First-principles data

The etch step (*Si)2(*SiH)SiH + HCl(g) → (*Si)2SiHCl + *SiH2 (HCl breaking the Si-Si dimer bond) on (2×1)-reconstructed Si(100) carrying one H on every dimer atom (1.18 nm² slab cell) was studied in ωB97M-V//r²SCAN+rVV10 (remark: not checked against measurements), where its reactant adsorption energy before reaction (negative means binding) equals -0.14 eV and its reaction energy from the separated reactants to the product equals -1.02 eV.
Within rev-vdW-DF2//r²SCAN+rVV10, the etch step (*O)3Si(OH) + H3PO4(g) → (*O)2Si(OH)(OPO(OH)2) + *OH (H3PO4 breaking the Si-O back bond) on α-cristobalite SiO2(101) with 4.9 single silanols per nm² (1.63 nm² cell) (remark: not checked against measurements) is found to have an E_ads of the reactant (negative if bound) of -1.24 eV, a reaction energy from separated reactants to product of 0.08 eV and an energy of reaction from isolated reactants to product at the most favorable site sampled of -0.71 eV.
The reaction Si2H6(g) → Si2H5* + H* (dissociative adsorption) at two bonded surface atoms (bare Ge and bare Ge) on otherwise hydrogen-covered silicon (110) surface (in-plane supercell area 1.25 nm²) was studied in HSE06-D3(BJ)//r²SCAN+rVV10 with a CCSD(T) cluster correction (remark: not checked against measurements), where its reactant adsorption energy (negative if bound) equals -0.45 eV and its reaction energy relative to the separated reactants equals -1.95 eV.